DFT results

* Sn2Ti5Zr (I4/mmm): OFR2 (remark: doubtful: the cell and its end members may not have kept one structure) energy of mixing from Ti3Sn and Zr3Sn in the Pm-3m structure 20.84 meV/atom